Compound	Space group	Theory	ΔHf [eV per atom]	observed
hexagonal diiron phosphide	-	rVV10	-0.35	formation enthalpy -38.5 kcal/mol (298 K)
tetragonal lanthanum oxide chloride	P4/nmm	HSEsol	-3.41	formation enthalpy -243.9 kcal/mol (298 K)
antifluorite disodium selenide	-	HSE06	-1.18	formation enthalpy -343 kJ/mol (cubic, 298 K)
B1 strontium monoselenide	-	PBEsol	-2.08	formation enthalpy -385.8 kJ/mol, or -1.999 eV/atom (298 K)